{"compound": "otherwise H-terminated Si(110)", "system": "band of the Si-H stretch of SiH bonded to three Si (2 modes per cell) at the reacting site before the step Cl* + H* → HCl(g) (at two bonded surface atoms (Si-Cl and Ge-H)), 1.3 nm² cell", "method": "rev-vdW-DF2", "harmonic band position averaged over modes with intensities as weights [cm⁻¹]": 2103}